semi-Heusler copper manganese antimonide (110) surface, top layer a half layer of MnCuSb, then MnCuSb; DFT-r2SCAN; on-site magnetic moment μ of the outermost Mn atoms 4.06 μB